Computed values

HSE06 ΔSCF on r²SCAN+rVV10 geometries predicts that a C atom (in C9H17N2Zr; bonded to 3 H and N; one of 4 alike) of the adsorbed product of the step O-H* + ZrCp(NMe2)3 → O-Zr(C5H5)(NMe2)2* + HNMe2 on (0001) face of hexagonal-phase La<sub>2</sub>O<sub>3</sub> after hydroxylation, with OH at an areal density of 10.0 nm⁻² (at a coverage of 0.83/nm²) (remark: not checked against measurements; one of several forms of this termination; the surface is metastable, as it has a lower form; the product may have lower forms; a little less sure, as it converged slowly) has a core-level C 1s binding-energy shift (relative to C bonded to 3 H and N in gaseous ZrCp(NMe2)3) of -1.73 eV.
transition-state theory on r²SCAN+rVV10 gives the reaction SiCl2(g) + Cl* → SiCl3* (insertion in a surface bond) at a surface Si atom on Cl-covered Si(110) (1.25 nm² cell) (remark: not checked against measurements; includes the strain of a crowded layer) a log10 of the rate constant of crossing the barrier in s⁻¹ (from the adsorbed state, 800 °C) of 5.7.
r²SCAN predicts that Ge on Si's site at the stacking fault on (110) in WSi2 (I4/mmm) (with a shift of 1/4[1-11]) has a Bader charge of Ge (on the site nearest the fault plane) of -0.19 e, a distance from Ge to its nearest atom (on the site nearest the fault plane) of 2.602 Å, a Bader charge of Ge (far from the fault) of -0.19 e, a distance from Ge to its nearest atom (far from the fault) of 2.608 Å and a relaxation volume (far from the fault) of 2.4 Å³.
HSE06 on r²SCAN geometries predicts that an O atom (bonded to 1 In and 2 Zn; to 1 In and 3 Zn without the defect; 2.56 Å from the defect) at interstitial H (charge -1; as a hydroxyl; nearest metals Zn at 2.2 Å, Zn at 2.4 Å, Zn at 2.4 Å, In at 2.6 Å and Zn at 2.7 Å) in amorphous InZnO_x (In/Zn = 1/3) (remark: such values missed their lab check; a learned potential made the glass; it may ionize in a larger cell; metals trap two of the electrons, and in HSE06 such forms are almost never as stable as charge +1; includes a lasting rearrangement of the glass) has a quadrupole coupling C_Q of ¹⁷O of 4.37 MHz.
rev-vdW-DF2//r²SCAN+rVV10 gives the reaction [C5H14NSi]* + SiH2(NEt2)2 → NEt2* + [C5H14NSi]SiH2(NEt2)* (SiH2(NEt2)2 = bis(diethylamino)silane) at a full inhibitor layer of (dimethylamino)trimethylsilane (bound by SiMe3(NMe2) → SiC5H14N* + ½ H2; 2.0 per nm²) on clean molybdenum (110) surface (supercell area of 1.54 nm²) (remark: not checked against measurements; from a constrained structure, not a true saddle) a transition-state energy (relative to the separated reactants) of 2.79 eV and an activation barrier (from the adsorbed state) of 3.31 eV.
r²SCAN with a full core hole gives an O atom (neighbours Ga at 2.05 Å (which has 5 O), In at 2.11 Å (5 O), In at 2.24 Å (6 O), In at 2.29 Å (6 O)) in amorphous indium gallium zinc oxide with an atomic ratio of In:Ga:Zn = 4:1:1 (no defects, quench #1, broadening = 1 eV, energy calibrated to expt. ZnO peak) (remark: not checked against measurements; a learned potential made the glass) a peak cross-section of the O K-edge absorption (1st of 2 peaks) of 1.16 Mb and a peak cross-section of the O K-edge absorption (2nd of 2 peaks) of 0.77 Mb.
RPBE on rescaled r²SCAN geometries gives an extra O atom in amorphous Ta50C25N25 (mean over cells, most stable site half filled in equilibrium with ideal triplet O2 gas) (remark: not checked against measurements; a most stable site has a host atom moved to another place, and a lower one may have been missed; a learned potential made the glass) a log10 of the gas pressure in bar (25 °C) of -98.9, a log10 of the gas pressure in bar (100 °C) of -77.1 and a log10 of the gas pressure in bar (400 °C) of -38.6.
scalar-relativistic r²SCAN gives an isolated pair of neutral Cd atoms (lowest electronic state found, relative to the separate atoms) (remark: not checked against measurements) an interaction energy (0.8 Å apart) of 643.5 eV, an interaction energy (0.9 Å apart) of 406.5 eV, an interaction energy (1 Å apart) of 263.6 eV, an interaction energy (1.1 Å apart) of 173.7 eV, an interaction energy (1.2 Å apart) of 115.4 eV and an interaction energy (1.3 Å apart) of 76.39 eV.